When a random distribution of Ni on the Mo sublattice of molybdenum in Im-3m (c = 3.0/100 per lattice site, no phonons, direction-averaged) is calculated with LDA + Kubo-Greenwood on PBEsol geometries, the ρ_res is 19.5 uOhm cm and the specific residual resistivity of the defects ρ_0/c is 6.5 μΩ cm per % of sites.